DFT results

Compound & System & Functional & Remark & Result \\
\hline
gaseous HfH2 & name: hafnium dihydride & r2SCAN-D4//ωB97X-D3(BJ) & - & S–T gap E_triplet − E_singlet (without ZPVE) 0.12 eV \\
bare 4H-SiC(11-20) & recoil ejection of C from the surface, momentum imparted along the outward normal to the topmost atom, C, held to the surface by 3 C-Si bonds, 1.07 nm² surface cell at 0 K & PBEsol on r2SCAN geometries & not checked against measurements & rigid dissociation energy for loss of neutral C (no atoms relaxed) 9.59 eV \\